First-principles data

Calculations on antipolar orthorhombic (Pbca) Hf0.5Zr0.5O2 with Dy on 18.8% of the cation sites and compensating vacancies on 4.69% of the O sites (stress-free, one quasi-random Hf13Zr13Dy6O61 cell) with r2SCAN+rVV10 (remark: the antipolar phase is strongly distorted; a more distorted form of the stress-free antipolar phase is lower) yield an effective coordination number (ECN) of O of 3.4 and a mean bond length around O of 2.155 angstrom.